Th2Ge (I4/mcm)
functional: DFT (r2SCAN)
average DOS within approximately ±0.2 eV of the Fermi level: 0.614 states/eV per atom

CaIn2Si2 (P4mm), -1% equibiaxial strain in (001)
functional: AM05
remark: doubtful
average DOS within approximately ±0.2 eV of the Fermi level: 0.155 states/eV per atom